Simulation summary

According to CCSD(T)//ωB97X-D3(BJ), the gas-phase reaction e + CrO<sub>2</sub>Br → CrO<sub>2</sub> + Br⁺ + 2e (remark: not checked against measurements; some of this molecule's thresholds have a large triples correction; spin-contaminated) has a thermodynamic energy threshold E<sub>thr</sub> at 0 K of 14.74 eV. At the ωB97M-V//ωB97X-D3(BJ) level, the gas-phase dissociation GeH2(GeH3)⁺ → GeH2 + GeH3⁺ (remark: not checked against measurements) shows an energy change on dissociation at 0 K of 2.34 eV. According to r2SCAN-D4//ωB97X-D3(BJ), gaseous GeHEt2 (name: diethylhydridogermanium) (remark: not checked against measurements) has a first vertical ionization energy of 7.49 eV, an adiabatic ionization energy of 6.65 eV, a vertical electron affinity of 0.58 eV, an adiabatic electron affinity (AEA) of 1.27 eV and a VDE (anion) of 1.73 eV. At the PBEsol level, a single adatom of Cu on the Ta(110) substrate capped with one pseudomorphic Ru layer (remark: not checked against measurements; the clean slab's structure differs between functionals; the added element's arrangement is assumed) shows an adatom migration barrier for hopping in the most favorable direction of 0.633 eV. According to HSE06 on r2SCAN geometries, a Ga atom (neighbours O at 1.80, 1.90, 1.96 and 2.24 Å; nearest metal Ga at 2.68 Å; 1.64 Å from the defect) with the most spin in its sphere at an O vacancy (charge +1; the missing O was bonded to 3 Ga; nearest metals Ga at 1.6 Å, Ga at 1.9 Å, Ga at 2.2 Å, In at 3.2 Å and Ga at 3.7 Å) in In-Ga-O in the amorphous phase (In:Ga at. ratio 1:2) (remark: a learned potential made the glass; this form is never the stable one in HSE06) has a spin-up minus spin-down s-electron count in the atomic PAW sphere of 0.081 electrons, a l = 1 projected spin population in the atom's PAW augmentation sphere of 0.088 electrons and a d-projected spin population within the atomic PAW sphere of 0.014 electrons. At the r2SCAN+rVV10 level, a substrate-free Hf<sub>0.5</sub>Zr<sub>0.5</sub>O<sub>2</sub> film with a thickness of 6 cation layers, cut parallel to the (010) plane of the polar Pca21 crystal (polar axis along c, alternating Hf and Zr planes, 1 HCl adsorbed per 27 Å² surface cell on each side) (remark: not checked against measurements) shows a ⟨M–Cl⟩ bond length of 2-coordinated surface Cl atoms of 2.73 Å, a mean Bader charge of 2-coordinate chlorine at the surface of -0.69 e, a ⟨M–O⟩ bond length of 2-coordinated surface O atoms of 1.94 Å, a mean Bader charge of 2-coordinate oxygen at the surface of -1.17 e, a ⟨M–O⟩ bond length of 4-coordinated surface O atoms of 2.20 Å and a mean Bader charge of 4-coordinate oxygen at the surface of -1.36 e. At the r2SCAN+rVV10 level, the reaction [C6H5N]H* + Hf(NMe2)4 → [C6H5N]Hf(NMe2)3* + HNMe2 (Hf(NMe2)4 = tetrakis(dimethylamido)hafnium) at a full inhibitor layer of aniline (bound by aniline + OH* → C6H6N* + H2O; 4.2 per nm²), less one molecule per cell, on amorphous HfO<sub>2</sub> with 6.7 OH per 100 Å² of surface (A = 1.19 nm² per cell) (remark: one patch of a glass that a learned potential made) shows a smaller reactive H-N separation at the transition state of 1.18 Å, a longer reacting H–N bond distance at the saddle point of 1.46 Å, a smaller reactive Hf-N separation at the transition state of 2.20 Å and a longer reacting Hf–N bond distance at the saddle point of 4.00 Å. At the B3LYP-D4/C-PCM level, the first transition state in the aqueous cleavage of the Ge-Ge bond of GeH(GeH3)(OH)-GeH3 (a cluster model of germanium) by water (3 further explicit waters, in pure water, direct path with no adduct; at this point: Ge-O forms and Ge-Ge breaks) shows a Ge(central)–Ge(leaving) bond length of 3.796 Å, an imaginary frequency magnitude of 41 cm^-1, an internuclear distance of the nascent Ge–O bond of 1.898 Å and an angle between the forming bond and the leaving-group bond of 158 degrees. According to r2SCAN+rVV10, a substrate-free ZrO<sub>2</sub> film with a thickness of 3 cation layers, cut parallel to the (001) plane of the polar Pca21 crystal (P ∥ c, F⁻(ads) on the P+ face and substitutional F_O on the P− face, 1 of each per 27 Å² cell) (remark: not checked against measurements) has a mean metal–ligand bond distance ⟨d⟩ in metal layer 1 numbered from the positive polar face of 2.078 Å, a mean metal–ligand bond distance ⟨d⟩ in metal layer 2 numbered from the positive polar face of 2.158 Å and a mean metal–ligand bond distance ⟨d⟩ in metal layer 3 numbered from the positive polar face of 2.103 Å. According to PBE0-D3(BJ)//ωB97X-D3(BJ), the gas-phase dissociative ionization e⁻ + AsH(OH) → AsH⁺ + OH + 2 e⁻ (remark: not checked against measurements) has a thermodynamic energy threshold E<sub>thr</sub> at 0 K of 12.84 eV. According to vdW-DF2, adsorbed CH<sub>3</sub>F on bare Rh(111) (non-dissociative adsorption, θ = 1.01 nm⁻²) (remark: the same calculation in r2SCAN+rVV10 missed its lab check) has an adsorption energy, defined as E(adsorbate/surface) − E(surface) − E(free adsorbate) of -0.25 eV. According to HISS, normal O site near the interface of an amorphous HfO<sub>2</sub> film on amorphous In<sub>3</sub>GaZn<sub>2</sub>O<sub>8</sub> (2.8 Å into the amorphous In3GaZn2O8 from interface 2, total charge +1, reaction: O-H → H on another O, sought towards the channel's middle) (remark: one path at one site in one model; not checked against measurements) has an activation energy of the forward reaction of 0.08 eV.